Calculated properties

* AgBaP (P-6m2), under uniaxial strain of -1.5% in the [0001] direction: GGA-PBEsol (remark: doubtful: the gap is so narrow that the bands may be crossed or inverted) computed electronic band gap 0.1 eV